DFT results

At the r²SCAN level, Be on In's site next to Sn on In's site in zinc-blende InP (F-43m) (charge 0) (remark: such values missed their lab check, which had only other elements; one k-point can split like atoms by about 0.3 eV) shows a P 2p binding energy shift relative to defect-free bulk in the initial-state approximation (single atom 1.3 Å from the defect centre) of 0.26 eV, a ΔEB(P 2p) relative to the perfect crystal (initial state, mean of 2 atoms 3.0 Å from the defect centre) of -0.19 eV, a ΔEB(P 2p) relative to the perfect crystal (initial state, mean of 2 atoms 3.3 Å from the defect centre) of 0.34 eV, a ΔEB(In 3d) relative to the perfect crystal (initial state, mean of 4 atoms 3.5 Å from the defect centre) of 0.06 eV, a P 2p binding energy shift relative to defect-free bulk in the initial-state approximation (single atom 4.1 Å from the defect centre) of -0.19 eV and a P 2p binding energy shift relative to defect-free bulk in the initial-state approximation (single atom 4.4 Å from the defect centre) of 0.42 eV.